DFT results

[PBEsol] Sr2AuCuP2 (space group P-6m2): formation enthalpy = -0.89 eV atom⁻¹
[r2SCAN+D3(BJ)] monoclinic C6H6IP (space group #11): formation enthalpy = 0.00 eV atom⁻¹
[OFR2] tetragonal ordered Hf0.5Zr0.5SnAs (space group #119) (remark: doubtful: it includes the strain energy of another functional's geometry): formation enthalpy = -0.55 eV atom⁻¹
[RPA@r2SCAN] tetragonal CoMgO2 (space group #123) (remark: not the ground state): formation enthalpy = -2.00 eV atom⁻¹
[LDA] hexagonal In2PtIrMg4 (space group #187): formation enthalpy = -0.46 eV atom⁻¹
[MACE-MPA-0 (machine-learned potential)] cubic Ba3GeO (space group #221): formation enthalpy = -1.30 eV atom⁻¹
[PET-OMAD-S (machine-learned potential)] tetragonal CuRu2Ti3 (space group #139), I4/mmm ordering, 67% unlike pairs: formation enthalpy = -0.48 eV atom⁻¹
[PET-OMat-S (machine-learned potential)] tetragonal IrW2Ta2 (space group #139): formation enthalpy = -0.24 eV atom⁻¹